First-principles data

Q: What does vdW-DF-cx give for a neutral In vacancy defect (site 2 of 7) in In₇GaPAs₇ (P1) (32 atoms/cell)?
A: The computed gap between filled and empty levels is 0.000 eV.